| crystal | case | functional | remark | result |
|---|---|---|---|---|
| isolated system of one neutral carbon atom and one neutral yttrium atom | screened-to-unscreened ratio of the internuclear potential, for the lowest state found | scalar-relativistic r²SCAN | not checked against measurements | ratio of the interatomic potential to the unscreened nuclear Coulomb repulsion at 0.4 Å 0.115; ratio of the interatomic potential to the unscreened nuclear Coulomb repulsion at 0.45 Å 0.0936; ratio of the interatomic potential to the unscreened nuclear Coulomb repulsion at 0.5 Å 0.0773; ratio of the interatomic potential to the unscreened nuclear Coulomb repulsion at 0.6 Å 0.0542; ratio of the interatomic potential to the unscreened nuclear Coulomb repulsion at 0.7 Å 0.0381; ratio of the interatomic potential to the unscreened nuclear Coulomb repulsion at 0.8 Å 0.0260 |
| isolated system of one neutral fluorine atom and one neutral molybdenum atom | screened-to-unscreened ratio of the internuclear potential, for the lowest state found | scalar-relativistic r²SCAN | not checked against measurements | ratio of the interatomic potential to the unscreened nuclear Coulomb repulsion at 1.1 Å 0.00548; ratio of the interatomic potential to the unscreened nuclear Coulomb repulsion at 1.2 Å 0.00334; ratio of the interatomic potential to the unscreened nuclear Coulomb repulsion at 1.3 Å 0.00183; ratio of the interatomic potential to the unscreened nuclear Coulomb repulsion at 1.4 Å 0.000600; ratio of the interatomic potential to the unscreened nuclear Coulomb repulsion at 1.5 Å -0.000314; ratio of the interatomic potential to the unscreened nuclear Coulomb repulsion at 1.6 Å -0.000935 |
| isolated system of one neutral ruthenium atom and one neutral platinum atom | screened-to-unscreened ratio of the internuclear potential, for the lowest state found | scalar-relativistic r²SCAN | not checked against measurements | ratio of the interatomic potential to the unscreened nuclear Coulomb repulsion at 0.9 Å 0.00753; ratio of the interatomic potential to the unscreened nuclear Coulomb repulsion at 1 Å 0.00503 |
| isolated system of one neutral vanadium atom and one neutral xenon atom | screened-to-unscreened ratio of the internuclear potential, for the lowest state found | scalar-relativistic r²SCAN | not checked against measurements | ratio of the interatomic potential to the unscreened nuclear Coulomb repulsion at 0.3 Å 0.133; ratio of the interatomic potential to the unscreened nuclear Coulomb repulsion at 0.35 Å 0.105; ratio of the interatomic potential to the unscreened nuclear Coulomb repulsion at 0.4 Å 0.0842; ratio of the interatomic potential to the unscreened nuclear Coulomb repulsion at 0.45 Å 0.0689; ratio of the interatomic potential to the unscreened nuclear Coulomb repulsion at 0.5 Å 0.0561; ratio of the interatomic potential to the unscreened nuclear Coulomb repulsion at 0.6 Å 0.0368 |
| isolated system of one neutral magnesium atom and one neutral rhodium atom | screened-to-unscreened ratio of the internuclear potential, for the lowest state found | scalar-relativistic r²SCAN | not checked against measurements | ratio of the interatomic potential to the unscreened nuclear Coulomb repulsion at 0.2 Å 0.255; ratio of the interatomic potential to the unscreened nuclear Coulomb repulsion at 0.25 Å 0.195; ratio of the interatomic potential to the unscreened nuclear Coulomb repulsion at 0.3 Å 0.153; ratio of the interatomic potential to the unscreened nuclear Coulomb repulsion at 0.35 Å 0.124; ratio of the interatomic potential to the unscreened nuclear Coulomb repulsion at 0.4 Å 0.102; ratio of the interatomic potential to the unscreened nuclear Coulomb repulsion at 0.45 Å 0.0828 |
| an isolated pair of neutral H and Kr atoms | lowest electronic state found, the interaction energy over the bare nuclei's repulsion | scalar-relativistic r²SCAN | not checked against measurements | ratio of the interatomic potential to the unscreened nuclear Coulomb repulsion at 0.25 Å 0.226; ratio of the interatomic potential to the unscreened nuclear Coulomb repulsion at 0.3 Å 0.182; ratio of the interatomic potential to the unscreened nuclear Coulomb repulsion at 0.35 Å 0.151; ratio of the interatomic potential to the unscreened nuclear Coulomb repulsion at 0.4 Å 0.128; ratio of the interatomic potential to the unscreened nuclear Coulomb repulsion at 0.45 Å 0.109; ratio of the interatomic potential to the unscreened nuclear Coulomb repulsion at 0.5 Å 0.0930 |
| isolated system of one neutral hafnium atom and one neutral platinum atom | screened-to-unscreened ratio of the internuclear potential, for the lowest state found | scalar-relativistic r²SCAN | not checked against measurements | ratio of the interatomic potential to the unscreened nuclear Coulomb repulsion at 1 Å 0.00348 |
| an isolated pair of neutral V and Cs atoms | lowest electronic state found, the interaction energy over the bare nuclei's repulsion | scalar-relativistic r²SCAN | not checked against measurements; r2SCAN's free V atom has a configuration that isn't the lowest in CCSD(T) | ratio of the interatomic potential to the unscreened nuclear Coulomb repulsion at 1 Å 0.00972; ratio of the interatomic potential to the unscreened nuclear Coulomb repulsion at 1.1 Å 0.00704; ratio of the interatomic potential to the unscreened nuclear Coulomb repulsion at 1.2 Å 0.00517; ratio of the interatomic potential to the unscreened nuclear Coulomb repulsion at 1.3 Å 0.00381; ratio of the interatomic potential to the unscreened nuclear Coulomb repulsion at 1.4 Å 0.00277; ratio of the interatomic potential to the unscreened nuclear Coulomb repulsion at 1.5 Å 0.00200 |
| isolated system of one neutral helium atom and one neutral barium atom | screened-to-unscreened ratio of the internuclear potential, for the lowest state found | scalar-relativistic r²SCAN | not checked against measurements | ratio of the interatomic potential to the unscreened nuclear Coulomb repulsion at 0.35 Å 0.146; ratio of the interatomic potential to the unscreened nuclear Coulomb repulsion at 0.4 Å 0.121; ratio of the interatomic potential to the unscreened nuclear Coulomb repulsion at 0.45 Å 0.102; ratio of the interatomic potential to the unscreened nuclear Coulomb repulsion at 0.5 Å 0.0873; ratio of the interatomic potential to the unscreened nuclear Coulomb repulsion at 0.6 Å 0.0640; ratio of the interatomic potential to the unscreened nuclear Coulomb repulsion at 0.7 Å 0.0468 |
| isolated system of one neutral vanadium atom and one neutral bismuth atom | screened-to-unscreened ratio of the internuclear potential, for the lowest state found | scalar-relativistic r²SCAN | not checked against measurements | ratio of the interatomic potential to the unscreened nuclear Coulomb repulsion at 0.3 Å 0.116; ratio of the interatomic potential to the unscreened nuclear Coulomb repulsion at 0.35 Å 0.0900; ratio of the interatomic potential to the unscreened nuclear Coulomb repulsion at 0.4 Å 0.0704; ratio of the interatomic potential to the unscreened nuclear Coulomb repulsion at 0.45 Å 0.0561; ratio of the interatomic potential to the unscreened nuclear Coulomb repulsion at 0.5 Å 0.0455; ratio of the interatomic potential to the unscreened nuclear Coulomb repulsion at 0.6 Å 0.0302 |
| an isolated pair of neutral Lu and Hf atoms | lowest electronic state found, the interaction energy over the bare nuclei's repulsion | scalar-relativistic r²SCAN | not checked against measurements | ratio of the interatomic potential to the unscreened nuclear Coulomb repulsion at 0.9 Å 0.00522; ratio of the interatomic potential to the unscreened nuclear Coulomb repulsion at 1 Å 0.00343 |
| isolated system of one neutral zirconium atom and one neutral rhodium atom | screened-to-unscreened ratio of the internuclear potential, for the lowest state found | scalar-relativistic r²SCAN | not checked against measurements; r2SCAN's free Zr atom has a configuration that isn't the lowest in CCSD(T) | ratio of the interatomic potential to the unscreened nuclear Coulomb repulsion at 1.6 Å 0.000169; ratio of the interatomic potential to the unscreened nuclear Coulomb repulsion at 1.8 Å -0.000221; ratio of the interatomic potential to the unscreened nuclear Coulomb repulsion at 2 Å -0.000372 |
| isolated system of one neutral chlorine atom and one neutral rhenium atom | screened-to-unscreened ratio of the internuclear potential, for the lowest state found | scalar-relativistic r²SCAN | not checked against measurements | ratio of the interatomic potential to the unscreened nuclear Coulomb repulsion at 0.3 Å 0.121; ratio of the interatomic potential to the unscreened nuclear Coulomb repulsion at 0.35 Å 0.0947; ratio of the interatomic potential to the unscreened nuclear Coulomb repulsion at 0.4 Å 0.0749; ratio of the interatomic potential to the unscreened nuclear Coulomb repulsion at 0.45 Å 0.0593; ratio of the interatomic potential to the unscreened nuclear Coulomb repulsion at 0.5 Å 0.0473; ratio of the interatomic potential to the unscreened nuclear Coulomb repulsion at 0.6 Å 0.0313 |
| isolated system of one neutral arsenic atom and one neutral indium atom | screened-to-unscreened ratio of the internuclear potential, for the lowest state found | scalar-relativistic r²SCAN | not checked against measurements | ratio of the interatomic potential to the unscreened nuclear Coulomb repulsion at 0.7 Å 0.0234; ratio of the interatomic potential to the unscreened nuclear Coulomb repulsion at 0.8 Å 0.0164; ratio of the interatomic potential to the unscreened nuclear Coulomb repulsion at 0.9 Å 0.0113; ratio of the interatomic potential to the unscreened nuclear Coulomb repulsion at 1 Å 0.00768; ratio of the interatomic potential to the unscreened nuclear Coulomb repulsion at 1.1 Å 0.00524; ratio of the interatomic potential to the unscreened nuclear Coulomb repulsion at 1.2 Å 0.00361 |
| isolated system of one neutral chromium atom and one neutral strontium atom | screened-to-unscreened ratio of the internuclear potential, for the lowest state found | scalar-relativistic r²SCAN | not checked against measurements | ratio of the interatomic potential to the unscreened nuclear Coulomb repulsion at 0.6 Å 0.0398; ratio of the interatomic potential to the unscreened nuclear Coulomb repulsion at 0.7 Å 0.0276; ratio of the interatomic potential to the unscreened nuclear Coulomb repulsion at 0.8 Å 0.0189; ratio of the interatomic potential to the unscreened nuclear Coulomb repulsion at 0.9 Å 0.0129; ratio of the interatomic potential to the unscreened nuclear Coulomb repulsion at 1 Å 0.00907; ratio of the interatomic potential to the unscreened nuclear Coulomb repulsion at 1.1 Å 0.00636 |
| isolated system of one neutral niobium atom and one neutral palladium atom | screened-to-unscreened ratio of the internuclear potential, for the lowest state found | scalar-relativistic r²SCAN | not checked against measurements | ratio of the interatomic potential to the unscreened nuclear Coulomb repulsion at 1.3 Å 0.00208; ratio of the interatomic potential to the unscreened nuclear Coulomb repulsion at 1.4 Å 0.00132; ratio of the interatomic potential to the unscreened nuclear Coulomb repulsion at 1.5 Å 0.000802; ratio of the interatomic potential to the unscreened nuclear Coulomb repulsion at 1.6 Å 0.000448; ratio of the interatomic potential to the unscreened nuclear Coulomb repulsion at 1.8 Å 4.53e-05; ratio of the interatomic potential to the unscreened nuclear Coulomb repulsion at 2 Å -0.000138 |
| an isolated pair of neutral Cr and Ga atoms | lowest electronic state found, the interaction energy over the bare nuclei's repulsion | scalar-relativistic r²SCAN | not checked against measurements | ratio of the interatomic potential to the unscreened nuclear Coulomb repulsion at 0.6 Å 0.0365; ratio of the interatomic potential to the unscreened nuclear Coulomb repulsion at 0.7 Å 0.0249; ratio of the interatomic potential to the unscreened nuclear Coulomb repulsion at 0.8 Å 0.0177; ratio of the interatomic potential to the unscreened nuclear Coulomb repulsion at 0.9 Å 0.0126; ratio of the interatomic potential to the unscreened nuclear Coulomb repulsion at 1 Å 0.00889; ratio of the interatomic potential to the unscreened nuclear Coulomb repulsion at 1.1 Å 0.00625 |
| isolated system of one neutral chromium atom and one neutral germanium atom | screened-to-unscreened ratio of the internuclear potential, for the lowest state found | scalar-relativistic r²SCAN | not checked against measurements | ratio of the interatomic potential to the unscreened nuclear Coulomb repulsion at 2 Å -0.000126; ratio of the interatomic potential to the unscreened nuclear Coulomb repulsion at 2.2 Å -0.000255 |
| isolated system of one neutral iridium atom and one neutral lead atom | screened-to-unscreened ratio of the internuclear potential, for the lowest state found | scalar-relativistic r²SCAN | not checked against measurements; lacks spin-orbit coupling, which matters here | ratio of the interatomic potential to the unscreened nuclear Coulomb repulsion at 1.2 Å 0.00204; ratio of the interatomic potential to the unscreened nuclear Coulomb repulsion at 1.3 Å 0.00143; ratio of the interatomic potential to the unscreened nuclear Coulomb repulsion at 1.4 Å 0.000996; ratio of the interatomic potential to the unscreened nuclear Coulomb repulsion at 1.5 Å 0.000671; ratio of the interatomic potential to the unscreened nuclear Coulomb repulsion at 1.6 Å 0.000440; ratio of the interatomic potential to the unscreened nuclear Coulomb repulsion at 1.8 Å 0.000160 |
| isolated system of one neutral scandium atom and one neutral chromium atom | screened-to-unscreened ratio of the internuclear potential, for the lowest state found | scalar-relativistic r²SCAN | not checked against measurements | ratio of the interatomic potential to the unscreened nuclear Coulomb repulsion at 1.8 Å -4.64e-05; ratio of the interatomic potential to the unscreened nuclear Coulomb repulsion at 2 Å -0.000146 |
| isolated system of one neutral hydrogen atom and one neutral copper atom | screened-to-unscreened ratio of the internuclear potential, for the lowest state found | scalar-relativistic r²SCAN | not checked against measurements | ratio of the interatomic potential to the unscreened nuclear Coulomb repulsion at 0.05 Å 0.688; ratio of the interatomic potential to the unscreened nuclear Coulomb repulsion at 0.07 Å 0.606; ratio of the interatomic potential to the unscreened nuclear Coulomb repulsion at 0.1 Å 0.510; ratio of the interatomic potential to the unscreened nuclear Coulomb repulsion at 0.125 Å 0.448; ratio of the interatomic potential to the unscreened nuclear Coulomb repulsion at 0.15 Å 0.396; ratio of the interatomic potential to the unscreened nuclear Coulomb repulsion at 0.2 Å 0.309 |
| isolated system of one neutral sulfur atom and one neutral silver atom | screened-to-unscreened ratio of the internuclear potential, for the lowest state found | scalar-relativistic r²SCAN | not checked against measurements | ratio of the interatomic potential to the unscreened nuclear Coulomb repulsion at 0.6 Å 0.0440; ratio of the interatomic potential to the unscreened nuclear Coulomb repulsion at 0.7 Å 0.0312; ratio of the interatomic potential to the unscreened nuclear Coulomb repulsion at 0.8 Å 0.0214; ratio of the interatomic potential to the unscreened nuclear Coulomb repulsion at 0.9 Å 0.0144; ratio of the interatomic potential to the unscreened nuclear Coulomb repulsion at 1 Å 0.00978; ratio of the interatomic potential to the unscreened nuclear Coulomb repulsion at 1.1 Å 0.00671 |
| isolated system of one neutral indium atom and one neutral tin atom | screened-to-unscreened ratio of the internuclear potential, for the lowest state found | scalar-relativistic r²SCAN | not checked against measurements | ratio of the interatomic potential to the unscreened nuclear Coulomb repulsion at 1.4 Å 0.00192; ratio of the interatomic potential to the unscreened nuclear Coulomb repulsion at 1.5 Å 0.00134; ratio of the interatomic potential to the unscreened nuclear Coulomb repulsion at 1.6 Å 0.000924; ratio of the interatomic potential to the unscreened nuclear Coulomb repulsion at 1.8 Å 0.000416; ratio of the interatomic potential to the unscreened nuclear Coulomb repulsion at 2 Å 0.000149; ratio of the interatomic potential to the unscreened nuclear Coulomb repulsion at 2.2 Å -1.83e-06 |
| isolated system of one neutral hydrogen atom and one neutral silicon atom | screened-to-unscreened ratio of the internuclear potential, for the lowest state found | scalar-relativistic r²SCAN | not checked against measurements | ratio of the interatomic potential to the unscreened nuclear Coulomb repulsion at 0.05 Å 0.729; ratio of the interatomic potential to the unscreened nuclear Coulomb repulsion at 0.07 Å 0.658; ratio of the interatomic potential to the unscreened nuclear Coulomb repulsion at 0.1 Å 0.568; ratio of the interatomic potential to the unscreened nuclear Coulomb repulsion at 0.125 Å 0.503; ratio of the interatomic potential to the unscreened nuclear Coulomb repulsion at 0.15 Å 0.446; ratio of the interatomic potential to the unscreened nuclear Coulomb repulsion at 0.2 Å 0.355 |
| isolated system of one neutral rhenium atom and one neutral mercury atom | screened-to-unscreened ratio of the internuclear potential, for the lowest state found | scalar-relativistic r²SCAN | not checked against measurements; lacks spin-orbit coupling, which matters here | ratio of the interatomic potential to the unscreened nuclear Coulomb repulsion at 2 Å 0.000120; ratio of the interatomic potential to the unscreened nuclear Coulomb repulsion at 2.2 Å 5.09e-05; ratio of the interatomic potential to the unscreened nuclear Coulomb repulsion at 2.4 Å 1.71e-05; ratio of the interatomic potential to the unscreened nuclear Coulomb repulsion at 2.6 Å 1.89e-06; ratio of the interatomic potential to the unscreened nuclear Coulomb repulsion at 2.8 Å -4.3e-06 |
| an isolated pair of neutral Be and Hg atoms | lowest electronic state found, the interaction energy over the bare nuclei's repulsion | scalar-relativistic r²SCAN | not checked against measurements | ratio of the interatomic potential to the unscreened nuclear Coulomb repulsion at 1.6 Å 0.00151; ratio of the interatomic potential to the unscreened nuclear Coulomb repulsion at 1.8 Å 0.000720; ratio of the interatomic potential to the unscreened nuclear Coulomb repulsion at 2 Å 0.000288; ratio of the interatomic potential to the unscreened nuclear Coulomb repulsion at 2.2 Å 6.41e-05; ratio of the interatomic potential to the unscreened nuclear Coulomb repulsion at 2.4 Å -4.28e-05; ratio of the interatomic potential to the unscreened nuclear Coulomb repulsion at 2.6 Å -8.61e-05 |
| isolated system of one neutral krypton atom and one neutral iodine atom | screened-to-unscreened ratio of the internuclear potential, for the lowest state found | scalar-relativistic r²SCAN | not checked against measurements | ratio of the interatomic potential to the unscreened nuclear Coulomb repulsion at 2.2 Å 0.000318; ratio of the interatomic potential to the unscreened nuclear Coulomb repulsion at 2.4 Å 0.000169; ratio of the interatomic potential to the unscreened nuclear Coulomb repulsion at 2.6 Å 8.43e-05; ratio of the interatomic potential to the unscreened nuclear Coulomb repulsion at 2.8 Å 3.83e-05; ratio of the interatomic potential to the unscreened nuclear Coulomb repulsion at 3 Å 1.45e-05; ratio of the interatomic potential to the unscreened nuclear Coulomb repulsion at 3.25 Å 1.01e-06 |
| an isolated pair of neutral He and Pt atoms | lowest electronic state found, the interaction energy over the bare nuclei's repulsion | scalar-relativistic r²SCAN | not checked against measurements; lacks spin-orbit coupling, which matters here | ratio of the interatomic potential to the unscreened nuclear Coulomb repulsion at 0.6 Å 0.0376; ratio of the interatomic potential to the unscreened nuclear Coulomb repulsion at 0.7 Å 0.0250; ratio of the interatomic potential to the unscreened nuclear Coulomb repulsion at 0.8 Å 0.0166; ratio of the interatomic potential to the unscreened nuclear Coulomb repulsion at 0.9 Å 0.0109; ratio of the interatomic potential to the unscreened nuclear Coulomb repulsion at 1 Å 0.00694; ratio of the interatomic potential to the unscreened nuclear Coulomb repulsion at 1.1 Å 0.00432 |
| an isolated pair of neutral Li and As atoms | lowest electronic state found, the interaction energy over the bare nuclei's repulsion | scalar-relativistic r²SCAN | not checked against measurements | ratio of the interatomic potential to the unscreened nuclear Coulomb repulsion at 0.1 Å 0.490; ratio of the interatomic potential to the unscreened nuclear Coulomb repulsion at 0.125 Å 0.426; ratio of the interatomic potential to the unscreened nuclear Coulomb repulsion at 0.15 Å 0.371; ratio of the interatomic potential to the unscreened nuclear Coulomb repulsion at 0.2 Å 0.282; ratio of the interatomic potential to the unscreened nuclear Coulomb repulsion at 0.25 Å 0.217; ratio of the interatomic potential to the unscreened nuclear Coulomb repulsion at 0.3 Å 0.172 |
| isolated system of one neutral cadmium atom and one neutral indium atom | screened-to-unscreened ratio of the internuclear potential, for the lowest state found | scalar-relativistic r²SCAN | not checked against measurements | ratio of the interatomic potential to the unscreened nuclear Coulomb repulsion at 0.35 Å 0.0925; ratio of the interatomic potential to the unscreened nuclear Coulomb repulsion at 0.4 Å 0.0731; ratio of the interatomic potential to the unscreened nuclear Coulomb repulsion at 0.45 Å 0.0595; ratio of the interatomic potential to the unscreened nuclear Coulomb repulsion at 0.5 Å 0.0493; ratio of the interatomic potential to the unscreened nuclear Coulomb repulsion at 0.6 Å 0.0338; ratio of the interatomic potential to the unscreened nuclear Coulomb repulsion at 0.7 Å 0.0226 |
| an isolated pair of neutral Cl and Bi atoms | lowest electronic state found, the interaction energy over the bare nuclei's repulsion | scalar-relativistic r²SCAN | not checked against measurements; lacks spin-orbit coupling, which matters here | ratio of the interatomic potential to the unscreened nuclear Coulomb repulsion at 1 Å 0.00872; ratio of the interatomic potential to the unscreened nuclear Coulomb repulsion at 1.1 Å 0.00643; ratio of the interatomic potential to the unscreened nuclear Coulomb repulsion at 1.2 Å 0.00474; ratio of the interatomic potential to the unscreened nuclear Coulomb repulsion at 1.3 Å 0.00344; ratio of the interatomic potential to the unscreened nuclear Coulomb repulsion at 1.4 Å 0.00245; ratio of the interatomic potential to the unscreened nuclear Coulomb repulsion at 1.5 Å 0.00168 |
| isolated system of one neutral chlorine atom and one neutral cesium atom | screened-to-unscreened ratio of the internuclear potential, for the lowest state found | scalar-relativistic r²SCAN | not checked against measurements | ratio of the interatomic potential to the unscreened nuclear Coulomb repulsion at 0.6 Å 0.0430; ratio of the interatomic potential to the unscreened nuclear Coulomb repulsion at 0.7 Å 0.0304; ratio of the interatomic potential to the unscreened nuclear Coulomb repulsion at 0.8 Å 0.0225; ratio of the interatomic potential to the unscreened nuclear Coulomb repulsion at 0.9 Å 0.0172; ratio of the interatomic potential to the unscreened nuclear Coulomb repulsion at 1 Å 0.0132; ratio of the interatomic potential to the unscreened nuclear Coulomb repulsion at 1.1 Å 0.0101 |